Formula  Space group  Case  Method  Remark  Result
α-quartz silica  P3221, No. 154  scandium substitutional on silicon (Sc_Si), charge 0, spin 1/2, about C1 symmetry, nucleus: Si with 4 O at 1.60 to 1.63 Å, 3.47 Å from the atom with the most spin  HSE06  HSE06, which gave the structure, may spread the hole too far  net spin on the atom (in its Voronoi cell) 0.000 electrons; net p spin on the atom (in its PAW sphere) -0.001 electrons
gaseous SiH2I  -  name: iodosilyl radical  binary-encounter-Bethe (BEB) theory on Hartree-Fock orbitals with an ωB97M-V threshold  not checked against measurements  peak total electron-impact ionization cross section 9.59 Å²; electron energy at the peak of the ionization cross section 54 eV
hydroxylated bixbyite Y2O3(111) surface with 3.1 bridging OH groups per nm²  -  surface Y atom (bonded to 5 O; 1.2 Å below the surface's top heavy atom; one of 3 alike)  PBEsol ΔSCF on r²SCAN+rVV10 geometries  its lab check passed, but had no case like this; less sure for a transition metal in a compound  core-level Y 3d5/2 binding-energy shift (relative to the substrate's own line) 0.10 eV
the reaction CH3C(CH2)CH3* → CH3C(CH)CH3* + H* on Cu(111)  -  -  RPBE//rev-vdW-DF2  -  energy of the transition state relative to the gas-phase reactant 2.03 eV
surface reaction AlH2Cl_ads → AlH2_ads + Cl_ads on CoAl(110), Al/Co termination  -  -  harmonic transition-state theory on r²SCAN+rVV10//rev-vdW-DF2  the same calculation in rev-vdW-DF2 missed its lab check on barriers; the slab's lower magnetic state isn't used  log10 of the forward rate constant in s⁻¹ (200 °C) 0.9; log10 of the forward rate constant in s⁻¹ (300 °C) 2.8; log10 of the forward rate constant in s⁻¹ (400 °C) 4.2; log10 of the backward rate constant in s⁻¹ (300 °C, per site at unit coverages) 8.5; log10 of the reaction probability per collision from the gas (300 °C) 0.0
acetone adsorbed on bare Mo(110)  -  coverage 0.89 per nm², intact  r²SCAN+rVV10  -  shortest bond from adsorbate O to surface Mo 2.14 Å; shortest bond from adsorbate C to surface Mo 2.17 Å; largest change in C-O bond length on adsorption 0.253 Å; largest change in C-H bond length on adsorption 0.026 Å
amorphous InGaZnO4  -  O atom (bonded to 2 Ga and 1 Zn at 1.83 to 2.00 Å), defect-free, quenched sample 3  HSE06 on r²SCAN geometries  such values missed their lab check; a learned potential made the glass  quadrupole coupling C_Q of ¹⁷O 6.39 MHz
near-interface Si dangling bond with two O and one Si back-bonds at SiO2 on Si(001) (model 2)  -  0.9 Å into the amorphous SiO2 from interface 1, total charge 0, reaction: Si-H + H2O → Si-OH + H2  r2SCAN  one path at one site in one model; the products have a lower arrangement; not checked against measurements  energy of the final state relative to the neutral passivated site alone and H2O in the gas -0.21 eV
reaction cyclo[C(CH2CH3)CH2CH2CHCH]* → EtCpH* + H* on Al-terminated RuAl(100)  -  EtCpH: 1-ethylcyclopentadiene  harmonic transition-state theory on optB88-vdW//rev-vdW-DF2  the same calculation in rev-vdW-DF2 missed its lab check on barriers  log10 of the forward rate constant in s⁻¹ (200 °C) 0.4; log10 of the forward rate constant in s⁻¹ (300 °C) 2.5; log10 of the forward rate constant in s⁻¹ (400 °C) 4.1; log10 of the backward rate constant in s⁻¹ (300 °C, per site at unit coverages) 2.9
beta-Si3N4  P63/m  interstitial O, charge -1, spin 1/2, about Cs symmetry, nucleus: N with 3 Si at 1.72 to 1.79 Å, 2.18 Å from the atom with the most spin  r²SCAN on HSE06 geometries  this charge is never the stable one; in a test radical the isotropic part was over 25% off the all-electron value  isotropic ¹⁴N hyperfine coupling a 15.1 MHz; axial ¹⁴N hyperfine coupling b (A∥ = a + 2b) 11.7 MHz
aqueous equilibrium [Bi(C3H4N2)(H2O)7]³⁺ ⇌ [Bi(C3H4N2)(OH)(H2O)5]²⁺ + H2O + H⁺  -  ligand, in any protonation state: imidazole  LC-ωPBE-D3(BJ)/SMD//B3LYP-D4 with no outer waters and a literature proton hydration energy  the same calculation in ωB97M-V/SMD missed its lab check; the method's mean absolute error on like measurements is 4.1 log units  pKa at 25 °C 0.3
amorphous phase of In-Ga-Zn-O with 3:1:1 cation stoichiometry  -  O atom (bonded to 1 In, 1 Ga and 1 Zn; 2.78 Å from the defect) at an O vacancy holding two H (charge 0; as two H on metals; the missing O was bonded to 3 In; nearest metals In at 2.0 Å, In at 2.2 Å, In at 2.5 Å, Zn at 2.6 Å and In at 3.6 Å)  r2SCAN  such values missed their lab check; a learned potential made the glass  quadrupole coupling C_Q of ¹⁷O 4.67 MHz; field-gradient asymmetry η 0.32
T-phase (P4mm) PbZr0.5Ti0.5O3 (001) layer between two grounded Ag (001) contacts  -  17 cation planes thick, ending in (Zr,Ti)O2, ordered alloy, fcc Ag strained to fit the film, abrupt single-domain model, planes counted from the interface that the polarization points away from  r²SCAN+rVV10  not checked against measurements  out-of-plane polar cation-anion offset in cation plane 7 0.30 Å; out-of-plane polar cation-anion offset in cation plane 8 0.40 Å; out-of-plane polar cation-anion offset in cation plane 9 0.30 Å; out-of-plane polar cation-anion offset in cation plane 10 0.40 Å; out-of-plane polar cation-anion offset in cation plane 11 0.30 Å; out-of-plane polar cation-anion offset in cation plane 12 0.40 Å
CrB-type HfAl  Cmcm, No. 63  J ⟂ [001] within the (110) surface plane, single crystal, Fuchs-Sondheimer-type diffuse surfaces with p = 0  r²SCAN + a Boltzmann size-effect model  not checked against measurements; its bulk resistivity comes from a calculation that missed its lab check  thin-film resistivity at 295 K (5 nm thick) 67.0 μΩ cm; thin-film resistivity at 295 K (10 nm thick) 53.8 μΩ cm; thin-film resistivity at 295 K (20 nm thick) 47.2 μΩ cm
Co  P63/mmc  free-standing 0.2 nm thick (0001) film, 1 atomic layer  PBEsol  -  largest atomic magnetic moment 1.92 μB; net sum of the atomic magnetic moments (per 1-atom cell) 1.92 μB
4H-SiC  P63mc  B on Si's site next to interstitial H, 4H polytype, charge 0, on the Si site with 4 C at 1.89 to 1.90 Å, atom: B with 3 C at 1.65 Å, part of the defect  PBEsol ΔSCF on r²SCAN geometries  such values missed their lab check, which had only other elements  core-level B 1s binding-energy shift (relative to B on Si's site at charge -1) 0.96 eV
bare Al(111) surface  -  C atom (bonded to 3 H and C) of intact adsorbed acetic acid, coverage 0.91 × 10¹⁴ cm⁻²  RPBE ΔSCF on r²SCAN+rVV10 geometries  its lab check passed, but had no case like this  core-level C 1s binding energy (from the Fermi level, calibrated to one measured line) 285.13 eV
V_O in a-Ga-Zn-O (Ga:Zn = 1:1)  -  162-atom supercell, sample 7  r²SCAN + transition-state theory  a learned potential made the glass; not checked against measurements  log10 of the defect's diffusivity in cm²/s (at 100 °C, Fermi level at the conduction band minimum, with trapping at charge 0) -22.6; log10 of the defect's diffusivity in cm²/s (at 200 °C, Fermi level at the conduction band minimum, with trapping at charge 0) -18.1; log10 of the defect's diffusivity in cm²/s (at 300 °C, Fermi level at the conduction band minimum, with trapping at charge 0) -15.2; log10 of the defect's diffusivity in cm²/s (at 400 °C, Fermi level at the conduction band minimum, with trapping at charge 0) -13.2
amorphous In-Ga-Zn oxide (In:Ga:Zn = 2:2:1)  -  O atom (neighbours Ga at 1.82 Å (which has 4 O), Ga at 1.97 Å (4 O), In at 2.13 Å (6 O), Zn at 2.30 Å (5 O)), defect-free, quenched sample 4, 1 eV broadening, energy scale calibrated to ZnO's measured peak  r²SCAN with a full core hole  not checked against measurements; a learned potential made the glass  peak cross-section of the O K-edge absorption (1st of 4 peaks) 1.12 Mb; peak cross-section of the O K-edge absorption (2nd of 4 peaks) 0.81 Mb; peak cross-section of the O K-edge absorption (3rd of 4 peaks) 0.47 Mb; peak cross-section of the O K-edge absorption (4th of 4 peaks) 0.45 Mb
Al2Ti  Cmmm  jump of one host Ti atom into a neighboring Ti vacancy, 3.92 Å jump with fractional vector 1, 0, 0, with the a axis shorter than b  RPBE  not checked against measurements  energy barrier 4.91 eV
the Zr vacancy on Si/Zr-terminated C49 ZrSi2(001)  -  ideal cut  r2SCAN  not checked against measurements; its lowest form is Si vacancy plus Si on Zr's site; a lower form of the defect may exist; this ideal face wouldn't be stable in equilibrium  effective formation energy (against the bulk, stoichiometric crystal at 300 °C) 0.26 eV
the gas-phase dissociative electron attachment e⁻ + Zr(MeCp)2Me(OMe) → Zr(MeCp)2(OMe)⁻ + CH3  -  -  PBE0-D3(BJ)//ωB97X-D3(BJ)  not checked against measurements  thermochemical threshold energy at 0 K 2.35 eV
amorphous In-Ga oxide (In:Ga = 1:1)  -  In atom (neighbours O at 2.07, 2.10, 2.12, 2.22, 2.33 and 2.40 Å; nearest metal Ga at 2.98 Å; 5.49 Å from the defect) at an O vacancy (charge +1; the missing O was bonded to 2 In and 1 Ga; nearest metals In at 2.0 Å, In at 3.0 Å, Ga at 3.1 Å, Ga at 3.2 Å and Ga at 3.3 Å)  LAK on r²SCAN geometries  a learned potential made the glass; this form is never the stable one in HSE06  net s spin on the atom (in its PAW sphere) 0.002 electrons; net p spin on the atom (in its PAW sphere) 0.001 electrons; net d spin on the atom (in its PAW sphere) 0.001 electrons
gas-phase dissociative electron attachment e⁻ + InMe(SiMe3) → In(SiMe3)⁻ + CH3  -  -  B2GP-PLYP-D3(BJ)//ωB97X-D3(BJ)  not checked against measurements  thermochemical threshold energy at 0 K 0.77 eV